[TASK] interstitial H near the HfO2–InAs(001) interface (In-terminated InAs), 4.7 Å into the amorphous HfO2 from interface 2, the lower cation-terminated (001) face of InAs against HfO2, bonded to 1 O at charge +1, bonded to 2 Hf at charge -1 (remark: one site in one model; shallow levels aren't counted): stable charge from the valence band maximum to the conduction band minimum of InAs = 1 e